Computed values

Crystal, Case, Theory, Remark, Isotropic part of the ¹¹⁵In hyperfine interaction [MHz], ¹¹⁵In anisotropic HF coupling A_aniso (A∥ = A_iso + 2A_aniso) [MHz]
cubic In2O3, "C(O), charge +3, spin 1/2, about C1 symmetry, nucleus: In with 5 O at 2.04 to 2.33 Å, 3.8 Å from the atom with the most spin", r2SCAN on HSE06 geometries, this charge is never the stable one; the isotropic part lacks core polarization, 204, 4.59